When monoclinic ordered NiGe0.5Si0.5 [P2_1] is calculated with PET-OMat-S (machine-learned potential), the Hill-averaged shear modulus G_H is 32.86 GPa and the Hill Young's modulus E_H is 91.61 GPa.

When Ta2AsP [Pc] is calculated with PET-OMat-S (machine-learned potential), the Hill-averaged shear modulus G_H is 105.5 GPa, the Hill Young's modulus E_H is 267.1 GPa, the mixing energy relative to TaAs and TaP in the I41md structure is 20.18 meV per atom, the Poisson's ratio ν_H in the Hill approximation is 0.266, the longitudinal wave velocity of the polycrystalline aggregate is 5.343 km s⁻¹ and the shear sound speed (polycrystalline) is 3.015 km s⁻¹.

When xenotime-type scandium arsenate is calculated with PBE, the Hill-averaged shear modulus G_H is 67.15 GPa, the Hill Young's modulus E_H is 173.8 GPa, the C11 is 225.7 GPa, the C12 is 52.16 GPa, the C13 is 106.6 GPa and the C33 is 334.7 GPa.

When diamond cubic silicon is calculated with r2SCAN, the Hill-averaged shear modulus G_H is 68.21 GPa, the Hill Young's modulus E_H is 165.9 GPa, the C11 is 167.7 GPa, the C12 is 62.48 GPa, the C44 is 81.16 GPa and the Poisson's ratio ν_H in the Hill approximation is 0.216. In the lab, it shows a shear modulus of 64.1 GPa, a Young's modulus of 160 GPa (300 K, nominal value), a C11 of 166 GPa (diamond, single crystal, pure), a C12 of 63.9 GPa (diamond, 300 K), a C44 of 80.36 GPa and a Poisson's ratio of 0.28 (diamond cubic, 300 K, (100) orientation).

When triclinic NaLiAg8Cl10 [P-1] is calculated with MACE-MPA-0 (machine-learned potential), the Hill-averaged shear modulus G_H is 5.93 GPa, the Hill Young's modulus E_H is 16.87 GPa, the maximum zone-centre vibrational frequency of the computational cell is 197.1 cm-1, the mixing energy relative to NaAg4Cl5 and LiAg4Cl5 in the C2/m structure is 0.589 meV per atom, the Poisson's ratio ν_H in the Hill approximation is 0.421 and the longitudinal wave velocity of the polycrystalline aggregate is 3.045 km s⁻¹.

When YTaBr7Cl [P1] is calculated with PET-OMat-S+D3(BJ) (machine-learned potential), the Hill-averaged shear modulus G_H is 5.02 GPa, the Hill Young's modulus E_H is 13.11 GPa, the maximum zone-centre vibrational frequency of the computational cell is 293.2 cm-1, the mixing energy relative to YTaCl8 and YTaBr8 in the P2 structure is -0.055 meV per atom and the Poisson's ratio ν_H in the Hill approximation is 0.305.

When rhombohedral ordered InP0.5Sb0.5 [R3m] is calculated with PBEsol, the Hill-averaged shear modulus G_H is 23.77 GPa, the Hill Young's modulus E_H is 61.79 GPa, the C11 is 86.10 GPa, the C12 is 35.52 GPa, the C13 is 30.22 GPa and the C33 is 98.50 GPa.

When orthorhombic Zn3PbSn2As2P4 [I2_12_12_1] is calculated with PET-MAD-S 1.6 (machine-learned potential), the Hill-averaged shear modulus G_H is 35.02 GPa, the Hill Young's modulus E_H is 88.69 GPa, the maximum zone-centre vibrational frequency of the computational cell is 336.1 cm-1 and the mixing energy relative to Zn3PbSn2P6 and Zn3PbSn2As6 in the P-4m2 structure is -0.010 meV per atom.

When cubic ordered Mg0.75Cd0.25O [Pm-3m] is calculated with PET-MAD-S 1.6 (machine-learned potential), the Hill-averaged shear modulus G_H is 94.46 GPa, the Hill Young's modulus E_H is 235.4 GPa, the mixing energy relative to CdO and MgO in the Fm-3m structure is 129.7 meV per atom, the Poisson's ratio ν_H in the Hill approximation is 0.246, the longitudinal wave velocity of the polycrystalline aggregate is 7.565 km s⁻¹ and the shear sound speed (polycrystalline) is 4.391 km s⁻¹.

We ran MACE-MPA-0 (machine-learned potential) on rhombohedral Cd2HfSnO6 [R3] and found that its Hill-averaged shear modulus G_H is 73.36 GPa, its Hill Young's modulus E_H is 191.2 GPa, its C11 is 292.6 GPa, its C12 is 136.6 GPa, its C13 is 109.1 GPa and its C33 is 199.8 GPa.

When monoclinic K4NiPdAs4 [C2/m] is calculated with r2SCAN, the Hill-averaged shear modulus G_H is 13.20 GPa, the Hill Young's modulus E_H is 33.43 GPa, the mixing energy relative to K2NiAs2 and K2PdAs2 in the Cmcm structure is -1.810 meV per atom, the Poisson's ratio ν_H in the Hill approximation is 0.266, the longitudinal wave velocity of the polycrystalline aggregate is 3.312 km s⁻¹ and the shear sound speed (polycrystalline) is 1.870 km s⁻¹.

When FePtNi6 [P4/mmm] is calculated with EAM (force field), the Hill-averaged shear modulus G_H is 70.98 GPa, the Hill Young's modulus E_H is 188.9 GPa, the C11 is 241.7 GPa, the C12 is 158.3 GPa, the C13 is 163.8 GPa and the C33 is 218.4 GPa.